Within r2SCAN meta-GGA, ScZrAu2Zn2 (P-3m1) is found to have a Curie temperature of 43 K, a mean field temperature of 53 K, a Curie Weiss temperature of 53 K and a magnon bandwidth of 49 meV.

Within r2SCAN+rVV10 with HSE06 band edges, Nb on the Ti site in α-TiNI (in equilibrium with the phases into which the crystal would decompose) (remark: further charges may be stable) is found to have a formation energy with Fermi level at valence band top (charge +1) of -0.65 eV and a formation energy with Fermi level at valence band top (charge 0) of -0.10 eV.